Calculated properties

formula  system  theory  remark  transition-state energy relative to the isolated neutral passivated site and gas-phase H2O [eV]
a Ga dangling bond (backed by three N) near the interface of SiO2 on the polar faces of Al0.25Ga0.75N  0.6 Å into the Al0.25Ga0.75N from interface 1, the metal face, (0001), of Al0.25Ga0.75N against SiO2, total charge 0, reaction: among the atoms of Ga-H + H2O, a step that breaks Ga-H and O-H and forms Ga-O and H-H  DFT-r2SCAN  one path at one site in one model; a more direct path may be much lower; not checked against measurements  -1.26
silicon dangling bond with two O back-bonds and one Si back-bond near the SiO2/Si(110) interface  1.4 Å into the amorphous SiO2 from interface 1, total charge 0, reaction: Si-F + H2O → Si-OH + HF  DFT-HSE06  one path at one site in one model; a route with other bond changes is lower; not checked against measurements  1.63
SiO2/Si0.75Ge0.25(001) strained to Si  Si dangling bond (backed by two Si and one Ge, a model of the Pb1 centre) near the interface, 1.0 Å into the Si0.75Ge0.25 from interface 1, total charge 0, reaction: Si-F + H2O → Si-OH + HF  r²SCAN+rVV10  one path at one site in one model; a higher saddle may be missing; not checked against measurements  0.97